First-principles data

According to PBEsol (partly with r²SCAN force constants) + T-matrix and Boltzmann transport, vanadium incorporated on the In sublattice in bixbyite In$_2$O$_3$ (In(C2) site, q = +2, without phonon-carrier scattering) (remark: the same calculation in r2SCAN missed its lab check on dopants that give free carriers; the defect's scattering is probably a little low) has a concentration of defects at which the phonon thermal conductivity at 300 K falls by 10% of 5e+19 cm^-3.

At the HSE06 (partly with r²SCAN force constants) + T-matrix and Boltzmann transport level, O on N's site in beta-Si3N4 [P63/m] (2c (on the threefold axis) N site, charge +1, no free-carrier scattering, averaged over directions) (remark: the same calculation in r2SCAN missed its lab check on dopants that give free carriers; the defect's scattering is probably a little low; this method makes the pure crystal's conductivity far too high; a defect's relative effect may be much too large) shows a concentration of defects at which the phonon thermal conductivity at 300 K falls by 10% of 1.2e+20 cm^-3.

At the HSE06 (partly with r²SCAN force constants) + T-matrix and Boltzmann transport level, Te on C's site in 4H-SiC [P63mc] (4H polytype, quasi-cubic (k) C site, neutral, averaged over directions) (remark: the same calculation in r2SCAN missed its lab check; from a small supercell, whose images affect the defect strongly) shows a concentration of defects at which the phonon thermal conductivity at 300 K falls by 10% of 8.9e+17 cm^-3 and a concentration of defects at which the phonon thermal conductivity at 300 K falls by 50% of 2.7e+19 cm^-3.

At the r²SCAN + T-matrix and Boltzmann transport level, Se on O's site in α-Al2O3 [R-3c] (neutral, averaged over directions) (remark: this method missed its lab check) shows a concentration of defects at which the phonon thermal conductivity at 300 K falls by 10% of 2.1e+19 cm^-3 and a concentration of defects at which the phonon thermal conductivity at 300 K falls by 50% of 3.5e+20 cm^-3.